formula, space group, method, heat of formation [eV/atom]
Gd₂Cr₁₅Fe₂, "R3̄m, no. 166", PBE+U, 0.3